{"formula": "amorphous GaZnO_x (Ga/Zn = 1/2)", "case": "Zn atom (bonded to 4 O at 1.92 to 2.09 Å), defect-free, quenched sample 6", "xc": "r²SCAN with semicore states", "remark": "such values missed their lab check; a learned potential made the glass", "nuclear quadrupole coupling constant C_Q of ⁶⁷Zn [MHz]": 36.8}
{"formula": "amorphous In-Zn oxide (In:Zn = 1:5)", "case": "Zn atom (bonded to 5 O; 3.79 Å from the defect) at interstitial H (charge -1; as H on metal; nearest metals In at 1.8 Å, Zn at 1.8 Å, Zn at 2.8 Å, Zn at 2.9 Å and Zn at 3.0 Å)", "xc": "LAK on r²SCAN geometries", "remark": "such values missed their lab check; a learned potential made the glass; usually not the lowest form at this charge", "nuclear quadrupole coupling constant C_Q of ⁶⁷Zn [MHz]": 34.2}
{"formula": "amorphous Ga-Zn oxide (Ga:Zn = 1:5)", "case": "Zn atom (bonded to 3 O; to 4 O without the defect; 2.42 Å from the defect) at an O vacancy holding one H (charge +1; as H on metal; the missing O was bonded to 1 Ga and 2 Zn; nearest metals Ga at 1.8 Å, Zn at 1.9 Å, Zn at 2.4 Å, Zn at 3.3 Å and Zn at 3.6 Å)", "xc": "LAK on r²SCAN geometries", "remark": "such values missed their lab check; a learned potential made the glass", "nuclear quadrupole coupling constant C_Q of ⁶⁷Zn [MHz]": -58.1}